Simulation summary

ordered W₀.₅Mo₀.₅Si₂ (C2/m), biaxially strained by -4.5% in the (001) plane | PBE | density of states within about 0.2 eV of the Fermi level 0.111 states/eV per atom
AgNaO (silver sodium oxide) (P4/mmm), at a pressure of 2.5 GPa | PBE+D3(BJ) (remark: doubtful) | density of states within about 0.2 eV of the Fermi level 0.058 states/eV per atom
TaWS₄ (tantalum tungsten sulfide) (P6̄m2), +3% equibiaxial strain in (0001), other strain components zero | r²SCAN+D3(BJ) | density of states within about 0.2 eV of the Fermi level 0.417 states/eV per atom | energy relative to the unstrained cell 29.19 meV/atom | mean in-plane stress, positive in tension 7.929 GPa
SiPb (P63mc), on the lattice of SiIn | r2SCAN | density of states within about 0.2 eV of the Fermi level 0.234 states/eV per atom | mean Fermi velocity 4.952 10⁵ m/s